Computed values

Calculations on SiSeS [Ima2] with HSE06 with spin-orbit coupling yield an excess of the least direct gap over the band gap by HSE06 with spin-orbit coupling of 0.27 eV and a narrowing of HSE06's band gap by spin-orbit coupling of 0.01 eV.